First-principles data

Within r2SCAN, an O vacancy holding one H (charge 0; as H on metal; the missing O was bonded to 3 Ga; nearest metals Ga at 1.8 Å, Ga at 1.8 Å, Ga at 2.5 Å, Ga at 3.1 Å and Ga at 3.4 Å) in non-crystalline Ga₂O₃ (remark: not checked against measurements; a learned potential made the glass; this form is never the stable one in HSE06) is found to have a standard deviation of the whole ESR pattern from In, Ga and H hyperfine splittings of 109.0 mT, a standard deviation of the whole ESR pattern from In, Ga and H hyperfine splittings (without the nucleus that adds most) of 16.0 mT and a participation ratio of the spin (as a share of a cell of about 180 atoms) of 0.032.

a single Mo adatom on Ta(110) with Pd in a quarter of its top layer was studied in transition-state theory on r2SCAN+rVV10 (remark: not checked against measurements; the added element's arrangement is assumed), where its rate per path of hopping in the easiest direction (25 °C) equals 1.5e-07 s⁻¹, its rate per path of hopping in the easiest direction (100 °C) equals 0.0013 s⁻¹, its rate per path of hopping in the easiest direction (250 °C) equals 40 s⁻¹ and its rate per path of hopping in the easiest direction (400 °C) equals 12000 s⁻¹.